Within MS2, AgAuIn2Te4 (space group Fmm2) (remark: doubtful: it includes the strain energy of another functional's geometry) is found to have an energy of mixing from AuInTe2 and AgInTe2 in the I-42m structure of -3.528 meV/atom.